{"formula": "the aqueous cleavage of the Si-N bond of Si(NH2)(OH)2-NH2 (a cluster model of silicon nitride) by water (helped by NH3)", "case": "3 further explicit waters, etchant at 1 mol/L, associative path", "xc": "r2SCAN-D4/SMD//B3LYP-D4", "remark": "this method missed its lab check; the change with temperature is unreliable; ωB97M-V's Si-N barriers are far below those from measured etch rates", "log10 k (Eyring, per bond, k in s⁻¹, 80 °C, 1 M etchant)": 5.3}